{"formula": "Br₆Cs₂IrLi", "sg": "P3̄m1, #164", "case": "Te_Br, 1 out of 18", "xc": "r²SCAN", "substitution energy [eV]": 2.15}
{"formula": "B1 CZr", "case": "Rh_Zr, 1 out of 16", "xc": "LDA", "remark": "doubtful: it includes the strain energy of another functional's geometry", "substitution energy [eV]": 4.61}
{"formula": "AsAu₂BiCs₄", "sg": "Amm2, #38", "case": "Ge_Bi, 1 out of 4", "xc": "r2SCAN+D3(BJ)-ATM", "remark": "doubtful: it includes the strain energy of another functional's geometry", "substitution energy [eV]": 1.09}
{"formula": "BeCu₂SiTe₄", "sg": "I4̄2m, #121", "case": "Pd_Cu, 1 out of 8", "xc": "r2SCAN+rVV10", "substitution energy [eV]": 0.27}
{"formula": "Cr₄GaW", "sg": "F4̄3m, #216", "case": "Mo_Cr, 1 out of 16", "xc": "r²SCAN", "substitution energy [eV]": 0.37}
{"formula": "CuK₂P", "sg": "Cmcm, #63", "case": "Ag_Cu, 1 out of 8", "xc": "optPBE-vdW", "remark": "doubtful: it includes the strain energy of another functional's geometry", "substitution energy [eV]": 0.03}
{"formula": "CoNa₂S₂", "sg": "Ibam, #72", "case": "Sb_S, 1 out of 12", "xc": "r²SCAN", "remark": "doubtful", "substitution energy [eV]": 2.75}
{"formula": "As₄GaIn₇Sb₄", "sg": "Pm, #6", "case": "Se_As (site 4 of 4), 1 out of 8", "xc": "LDA", "remark": "doubtful: it includes the strain energy of another functional's geometry", "substitution energy [eV]": -0.38}
{"formula": "B₂VW₂", "sg": "P4/mbm, #127", "case": "Ti_V, 1 out of 6", "xc": "optB88-vdW", "remark": "doubtful: it includes the strain energy of another functional's geometry", "substitution energy [eV]": -0.21}
{"formula": "MgPtSi", "sg": "Pnma, #62", "case": "Al_Si, 1 out of 16", "xc": "HSE", "substitution energy [eV]": -0.47}
{"formula": "Al₅InP₄Sb₂", "sg": "P1, #1", "case": "Te_P (site 2 of 4), 1 out of 12", "xc": "r²SCAN", "substitution energy [eV]": 1.31}
{"formula": "PuNiGa", "sg": "P31m", "case": "Ca substituting for Pu, 1 in 9", "xc": "MACE-MPA-0 (machine-learned potential)", "remark": "not the ground state", "substitution energy [eV]": 0.34}
{"formula": "CaAuBi", "sg": "Cmc21", "case": "Cd substituting for Au, 1 in 8", "xc": "rev-vdW-DF2", "remark": "doubtful: it includes the strain energy of another functional's geometry", "substitution energy [eV]": 1.00}
{"formula": "cristobalite-type NOP", "sg": "I2₁2₁2₁, #24", "case": "As_P, 1 out of 12", "xc": "HSE", "remark": "doubtful: two programs disagree under PBEsol", "substitution energy [eV]": 3.31}
{"formula": "In7AlSb8", "sg": "P1", "case": "Mg substituting for In (site 7 of 7), 1 in 14", "xc": "SevenNet-0+D3(BJ) (machine-learned potential)", "substitution energy [eV]": -0.47}
{"formula": "B₄HfZr", "sg": "P6/mmm, #191", "case": "Na_Zr, 1 out of 4", "xc": "HSE", "substitution energy [eV]": 5.01}
{"formula": "Hf₂S₁₀Ti₂Zr", "sg": "P3m1, #156", "case": "Bi_Ti (site 1 of 2), 1 out of 6", "xc": "MACE-MPA-0 (machine-learned potential)", "remark": "doubtful: it includes the strain energy of another functional's geometry", "substitution energy [eV]": 3.70}
{"formula": "γ-CdH₂O₂", "case": "Zn_Cd, 1 out of 6", "xc": "r²SCAN", "substitution energy [eV]": -0.39}
{"formula": "La₂O₇Zr₂ pyrochlore", "case": "Ti_La, 1 out of 8", "xc": "r²SCAN", "substitution energy [eV]": 3.03}
{"formula": "ZB AsGa", "case": "Ir_Ga, 1 out of 16", "xc": "LDA", "remark": "doubtful: it includes the strain energy of another functional's geometry", "substitution energy [eV]": 2.74}
{"formula": "akimotoite (MgO₃Si)", "sg": "R3̄, #148", "case": "Ca_Mg, 1 out of 8", "xc": "MS-PBEl", "substitution energy [eV]": 0.51}
{"formula": "Ca₂NNiPt", "sg": "P4/mmm, #123", "case": "Pb_Pt, 1 out of 6", "xc": "r2SCAN+SOC", "substitution energy [eV]": 0.79}
{"formula": "Sc₅Sn₃", "sg": "P6₃/mcm, #193", "case": "Ga_Sn, 1 out of 12", "xc": "LDA", "remark": "doubtful: it includes the strain energy of another functional's geometry", "substitution energy [eV]": 0.46}
{"formula": "Ge₂Mg₂SrZn₂", "sg": "R3̄m, #166", "case": "Ga_Ge, 1 out of 8", "xc": "r²SCAN", "remark": "doubtful: it includes the strain energy of another functional's geometry", "substitution energy [eV]": -0.05}